First-principles data

With r2SCAN+rVV10, we obtain for Y4SiBiSe2 (P2/m, No. 10) a L* of 66, a CIELAB a* of 1, a yellowness (b*) of 2 and a chroma in the CIE L*a*b* colour space of 2.